Calculated properties

Al₂NiO₄ spinel by GGA-PBEsol -> length of lattice vector a 8.070 Å [experiment: a = 8.061 Å (H1_1 (spinel type), diffraction)]